{"compound": "GB diffusion of O in fcc Au, Σ9 (221)[1-10] symmetric tilt boundary", "method": "RPBE", "remark": "the same calculation in r2SCAN missed its lab check", "activation energy including any defect formation (along [1-10]) [eV]": 0.20, "activation energy including any defect formation (along [11-4]) [eV]": 0.62, "activation energy in the easiest direction minus the bulk's [eV]": -0.37, "activation energy in the easiest direction minus the bulk's, plus the segregation energy [eV]": -0.67}
{"compound": "Si self-diffusion along the Σ9 (221)[1-10] symmetric tilt grain boundary in diamond-cubic Si", "system": "charge state q = 0", "method": "DFT-r2SCAN", "remark": "not checked against measurements", "activation energy including any defect formation (along [1-10]) [eV]": 3.45, "activation energy including any defect formation (along [11-4]) [eV]": 4.21}
{"compound": "Ag diffusion along the Σ5 (210)[001] symmetric tilt grain boundary in fcc Rh", "method": "DFT-r2SCAN", "remark": "this method missed its lab check", "activation energy including any defect formation (along [001]) [eV]": 2.57, "activation energy including any defect formation (along [1-20]) [eV]": 2.76, "activation energy in the easiest direction minus the bulk's [eV]": -0.89, "activation energy in the easiest direction minus the bulk's, plus the segregation energy [eV]": -1.69}
{"compound": "Mg diffusion along the Σ7(321)[-111] STGB in fcc Al", "method": "DFT-PBEsol", "remark": "the same calculation in r2SCAN missed its lab check", "activation energy including any defect formation (along [-111]) [eV]": 1.17, "activation energy including any defect formation (along [1-45]) [eV]": 1.17}